1. isolated neutral C–Rb atom pair, lowest-lying state found, unrestricted orbitals: scalar-relativistic r²SCAN N↑ − N↓ at 0.4 Å separation 1, N↑ − N↓ at 0.45 Å separation 1, N↑ − N↓ at 0.5 Å separation 1, N↑ − N↓ at 0.6 Å separation 1, N↑ − N↓ at 0.7 Å separation 1, N↑ − N↓ at 0.8 Å separation 1
2. isolated neutral O–K atom pair, lowest-lying state found, unrestricted orbitals: scalar-relativistic CCSD(T) (remark: unlike r2SCAN's) N↑ − N↓ at 0.15 Å separation 1, N↑ − N↓ at 0.2 Å separation 1, N↑ − N↓ at 0.25 Å separation 1, N↑ − N↓ at 0.3 Å separation 1
3. an isolated pair of neutral Na and Rh atoms, lowest electronic state found, spin-unrestricted: scalar-relativistic r²SCAN (remark: spin-contaminated, so the true ground state's may differ) N↑ − N↓ at 0.6 Å separation 0.00, N↑ − N↓ at 0.7 Å separation 0.00, N↑ − N↓ at 1.6 Å separation 0.00
4. isolated neutral Ne–Au atom pair, lowest-lying state found, unrestricted orbitals: scalar-relativistic r²SCAN N↑ − N↓ at 0.6 Å separation 1, N↑ − N↓ at 0.7 Å separation 1, N↑ − N↓ at 0.8 Å separation 1, N↑ − N↓ at 0.9 Å separation 1, N↑ − N↓ at 1 Å separation 1, N↑ − N↓ at 1.1 Å separation 1